First-principles data

With r2SCAN+rVV10, we obtain for ZnGa2O4(100)/Mo2N(001) (remark: an idealized interface; this method failed its lab check) an inverse interface capacitance 1/Ci (ions frozen) of 0.9 m²/F and an excess equivalent oxide thickness Δteq at fixed ionic positions of 0.3 angstrom.

With r2SCAN+rVV10, we obtain for Fd-3m MgAl2O4(100) on P-6m2 WC(10-10) (remark: an idealized interface; this method failed its lab check) an inverse interface capacitance 1/Ci (ions frozen) of 1.9 m²/F and an excess equivalent oxide thickness Δteq at fixed ionic positions of 0.6 angstrom.

Calculations on La2SiO5(010)/Pt(111), which rearranged with r2SCAN+rVV10 (remark: an idealized interface; this method failed its lab check) yield an inverse interface capacitance 1/Ci (ions frozen) of 1.7 m²/F and an excess equivalent oxide thickness Δteq at fixed ionic positions of 0.6 angstrom.

With r2SCAN+rVV10, we obtain for SrHfO3(010)/Au(100) (remark: an idealized interface; this method failed its lab check) an inverse interface capacitance 1/Ci (ions frozen) of -0.9 m²/F and an excess equivalent oxide thickness Δteq at fixed ionic positions of -0.3 angstrom.

Calculations on P4/nmm LaOF(001) on P63/mmc Ti(10-10) with r2SCAN+rVV10 (remark: an idealized interface; this method failed its lab check) yield an inverse interface capacitance 1/Ci (ions frozen) of -2.9 m²/F and an excess equivalent oxide thickness Δteq at fixed ionic positions of -1.0 angstrom.

With r2SCAN+rVV10, we obtain for rhombohedral Al2O3(01-12)/Mo(100) (remark: an idealized interface; this method failed its lab check) an inverse interface capacitance 1/Ci (ions frozen) of -1.1 m²/F and an excess equivalent oxide thickness Δteq at fixed ionic positions of -0.4 angstrom.

Calculations on Zr3GeO8(001)/cubic NbN(100) with r2SCAN+rVV10 (remark: carriers leaked into the film; an idealized interface; this method failed its lab check) yield an inverse interface capacitance 1/Ci (ions frozen) of -1.1 m²/F and an excess equivalent oxide thickness Δteq at fixed ionic positions of -0.4 angstrom.

With r2SCAN+rVV10, we obtain for BaZrO3(100) (distorted by relaxation)/Pt(100) (remark: an idealized interface; this method failed its lab check) an inverse interface capacitance 1/Ci (ions frozen) of -1.3 m²/F and an excess equivalent oxide thickness Δteq at fixed ionic positions of -0.4 angstrom.

With r2SCAN+rVV10, we obtain for cubic HfO2(110) (distorted by relaxation)/TiC(100) (remark: an idealized interface; this method failed its lab check) an inverse interface capacitance 1/Ci (ions frozen) of 3.5 m²/F and an excess equivalent oxide thickness Δteq at fixed ionic positions of 1.2 angstrom.

With r2SCAN+rVV10, we obtain for AlF3(01-12)/TiC(100) (remark: an idealized interface; this method failed its lab check) an inverse interface capacitance 1/Ci (ions frozen) of 5.0 m²/F and an excess equivalent oxide thickness Δteq at fixed ionic positions of 1.7 angstrom.

With r2SCAN+rVV10, we obtain for rhombohedral Al2O3(01-12)/α-W(100) (remark: an idealized interface; this method failed its lab check) an inverse interface capacitance 1/Ci (ions frozen) of -1.2 m²/F and an excess equivalent oxide thickness Δteq at fixed ionic positions of -0.4 angstrom.

With r2SCAN+rVV10, we obtain for BaZrO3(100)/VN(100) (remark: carriers leaked into the film; an idealized interface; this method failed its lab check) an inverse interface capacitance 1/Ci (ions frozen) of -0.5 m²/F and an excess equivalent oxide thickness Δteq at fixed ionic positions of -0.2 angstrom.